Calculated properties

Compound, Symmetry, Case, Theory, Remark, Result
LuGaH4F2, I4/mmm, -, DFT (r2SCAN), doubtful, electron effective mass 0.41 m_0
Mg2Ni2Si3, C2/m, at 2 GPa, DFT (r2SCAN), -, largest Si–ligand distance in the first coordination shell 2.963 Å; relative volume variation -1.599 %
K3Mg2F7, I4/mmm, "-3% biaxial strain in the (001) plane, other dimensions held", r2SCAN0, -, calculated min. direct gap 10.91 eV
C5H8BrIN2OTe, P-1, -, rVV10, -, polycrystalline shear modulus in the Voigt-Reuss-Hill approximation 5.75 GPa; isotropic Young's modulus in the Voigt–Reuss–Hill (VRH) scheme 15.30 GPa; Poisson's ratio (Voigt–Reuss–Hill average) 0.330
AlGa, Cmcm, -, DFT-LDA, -, enthalpy of formation 0.12 eV atom⁻¹
Pt5Al6, Immm, -, SCAN, doubtful: it includes the strain energy of another functional's geometry, enthalpy of formation -1.19 eV atom⁻¹
NiTe2, Cmcm, -, r2SCAN+rVV10, -, average DOS within approximately ±0.2 eV of the Fermi level 0.501 states/eV per atom; ΔE relative to R-3m 14.87 meV atom⁻¹
Mo2Sb3, R-3c, -, MACE-MPA-0 (machine-learned potential), -, average volume per atom 22.8 Å3/atom
TaMnIr6, P4/mmm, spins parallel, DFT (PBEsol), -, average volume per atom 14.2 Å3/atom
ScTi2BiO6, I4mm, -, DFT (PBEsol), -, enthalpy of formation -2.62 eV atom⁻¹
Rh5Pt3, I-4m2, -, MACE-MPA-0 (machine-learned potential), -, polycrystalline shear modulus in the Voigt-Reuss-Hill approximation 114.4 GPa; isotropic Young's modulus in the Voigt–Reuss–Hill (VRH) scheme 299.9 GPa; C11 373.0 GPa; C12 210.7 GPa; C13 209.1 GPa; C33 370.3 GPa
TaNbReS6, Cm, -, DFT-LDA, -, enthalpy of formation -1.08 eV atom⁻¹
hexagonal SrNiO3, P6_3/mmc, -, WC, doubtful: it includes the strain energy of another functional's geometry, enthalpy of formation -1.87 eV atom⁻¹
2H-LiTaSe2, -, -, SevenNet-0 (machine-learned potential), -, polycrystalline shear modulus in the Voigt-Reuss-Hill approximation 24.04 GPa; isotropic Young's modulus in the Voigt–Reuss–Hill (VRH) scheme 63.84 GPa; C11 117.0 GPa; C12 66.37 GPa; C13 27.60 GPa; C33 94.32 GPa
Li4RhAg3, R-3m, -, DFT (r2SCAN), -, average DOS within approximately ±0.2 eV of the Fermi level 0.268 states/eV per atom; polycrystalline shear modulus in the Voigt-Reuss-Hill approximation 15.95 GPa; isotropic Young's modulus in the Voigt–Reuss–Hill (VRH) scheme 43.94 GPa; C11 103.8 GPa; C12 46.37 GPa; C13 30.97 GPa
Ta4W2Mo3, P-3m1, -, PET-OMAD-S (machine-learned potential), -, average volume per atom 16.3 Å3/atom
CB4Cl6O, R3m, +3% shear strain between [0001] and [11-20], HSE06+D3, doubtful: the result may have an error that comes from the set-up or the analysis, electron effective mass 2.64 m_0
BaPtSi3, I4mm, -4.5% biaxial strain in the (001) plane, hybrid DFT (HSE06), -, average volume per atom 18.3 Å3/atom
CrGeAl2, I4/mmm, +3.6% shear strain between [100] and [001], MS-B86bl, -, average DOS within approximately ±0.4 eV of the Fermi level 0.450 states/eV per atom; highest spin moment of any atom 2.518 Bohr magnetons
Nb4GaC2P, P-6m2, -, MACE-MPA-0 (machine-learned potential), -, enthalpy of formation -0.67 eV atom⁻¹
YAlGeO5, Pbam, +4.5% biaxial strain in the (010) plane, DFT (PBEsol), doubtful, mh* (harmonic average over directions) 1.625 m_0
TaNbMn2Ni4, P4/mmm, -, TM, -, net magnetization 0.65 μB per atom
Ga6Te2Se3S, P3m1, -, HSE06+D3(BJ), -, calculated E_gap 1.35 eV
Ba2MnSe4, I4/mmm, -, BEEF-vdW, not the ground state, calculated E_gap 0.00 eV
CuRh5Al9, R3, -, mTASK, -, average DOS within approximately ±0.4 eV of the Fermi level 0.374 states/eV per atom
MnRh2Ga, Fm-3m, spins tetrahedral, DFT-LDA, -, net magnetization 0.00 μB per atom
HfTi3C2N2, Pmmm, +0.5% biaxial strain in the (001) plane, DFT (r2SCAN), -, average volume per atom 10.5 Å3/atom
TiW7, P4/mmm, -, EAM (force field), -, average volume per atom 16.0 Å3/atom
CsHgN3O6, R3, -4.5% biaxial strain in the (0001) plane, DFT (r2SCAN), -, "E(ε) − E(0) 10.36 meV atom⁻¹; average in-plane normal stress (+ tensile, − compressive) -2.269 GPa"
Cu2CaGeS2Se2, C2, -, DFT-LDA, -, electron effective mass 0.15 m_0
Sb2Ga2STe5, Cm, -, DFT (PBEsol), -, average DOS within approximately ±0.2 eV of the Fermi level 0.160 states/eV per atom
MnFe2Co4Pd2, P3m1, -, DFT (PBEsol), -, unit-cell parameter a 2.553 Å; cell parameter along the c axis 18.54 Å; ρ 9.762 g/cc; average distance from each atom to its closest neighbor 2.463 Å